Q: What does CCSD(T)//ωB97X-D3(BJ) give for the gas-phase dissociative ionization e⁻ + FeCp2 → FeCp⁺ + Cp + 2 e⁻ (remark: not checked against measurements; some of this molecule's thresholds have a large triples correction)?
A: The 0 K thermochemical threshold energy is 11.69 eV.

Q: What does ωB97M-V//ωB97X-D3(BJ) give for the gas-phase dissociative electron attachment e⁻ + P(NEtMe)2(OH) → P(NEtMe)(OH)⁻ + NEtMe (remark: not checked against measurements)?
A: The 0 K thermochemical threshold energy is 2.51 eV.

Task: estimate the B2GP-PLYP-D3(BJ)//ωB97X-D3(BJ) result for the gas-phase dissociative electron attachment e⁻ + Co(CO)2(NO)(NMe3) → Co(CO)2(NMe3) + NO⁻ (remark: not checked against measurements; spin-contaminated).
Answer: 0 K thermochemical threshold energy 2.15 eV

Q: What does B2GP-PLYP-D3(BJ)//ωB97X-D3(BJ) give for the gas-phase dissociative ionization e⁻ + CoF(iPr-amd) → Co(iPr-amd) + F⁺ + 2 e⁻ (iPr-amd: N,N'-diisopropylacetamidinato) (remark: not checked against measurements; spin-contaminated; an electronic state is unsure)?
A: The 0 K thermochemical threshold energy is 23.39 eV.

Q: What does B2GP-PLYP-D3(BJ)//ωB97X-D3(BJ) give for the pyridine⁺ + Co(CO)(NO) + 2 e⁻ channel of gas-phase electron-impact ionization of Co(CO)(NO)(py) (py: pyridine) (remark: not checked against measurements)?
A: The 0 K thermochemical threshold energy is 9.94 eV.

Q: What does B2GP-PLYP-D3(BJ)//ωB97X-D3(BJ) give for the gas-phase dissociative electron attachment e⁻ + InCl2(iPr-amd) → InCl2⁻ + iPr-amd (iPr-amd: N,N'-diisopropylacetamidinato) (remark: not checked against measurements)?
A: The 0 K thermochemical threshold energy is 0.52 eV.

Q: What does ωB97M-V//ωB97X-D3(BJ) give for electron-impact ion-pair formation from gas-phase Fe(CO)₃(PF₃) producing Fe(CO)₂(PF₃)⁻ and CO⁺ (remark: not checked against measurements; the double hybrid and the other functionals disagree; a ground state's spin is unsure)?
A: The 0 K thermochemical threshold energy is 13.96 eV.